compound & symmetry & method & remark & E$_{mix}$ (ref. Ca$_{3}$SeTe$_{2}$ and Ba$_{3}$SeTe$_{2}$, both P$\bar{3}$m1) [meV/atom] \\
\hline
Ba$_{2}$Ca$_{7}$Se$_{3}$Te$_{6}$ & No. 8 & MS1 & doubtful: it includes the strain energy of another functional's geometry & 32.30 \\